An ordered monolayer of the carboxylic acid C3H6O2 (R-COOH → RCOO* + H*, R = ethyl, H* on a surface anion) on clean (-111) surface of monoclinic HfO₂ was studied in rev-vdW-DF2 (remark: this kind of calculation missed its lab check), where its energetically most favourable coverage on a per-molecule basis, of 2.29 and 4.58 equals 2.29 molecules/nm². An ordered monolayer of the thiol C18H38S (R-SH → RS* + ½ H2, R = octadecyl) on unmodified copper (111) was studied in optB88-vdW on rev-vdW-DF2 geometries (remark: this kind of calculation missed its lab check; without the metal adatoms that real thiolates bind), where its SAM packing density with the lowest energy per adsorbate (3.64 vs 4.55 vs 5.21) equals 5.21 molecules/nm².